Hf2CS MAX phase (P6_3/mmc, no. 194) by r2SCAN => mass density 11.20 g/cc, energy above the convex hull of competing phases -45 meV/atom, cohesive energy 7.31 eV per atom, total density of states (TDOS) at E_F 0.14 per eV per atom